r²SCAN predicts that Zr2BeB3 (P-6m2) has a ρ_calc of 5.66 g/cm³, an energy above the lowest-energy combination of other phases of 43 meV atom⁻¹, a cohesive energy (E_coh) of 6.45 eV atom⁻¹ and a density of states at the Fermi energy of 0.27 per eV per atom.